Within evGW0@r²SCAN, tetragonal HfSi₅N₈ (I4̄) ((001)-plane biaxial strain: +1%) is found to have a theoretical VBM–CBM gap of 5.03 eV.
Within PBEsol, tetragonal GaMnGe (P4/nmm) is found to have a theoretical VBM–CBM gap of 0.00 eV.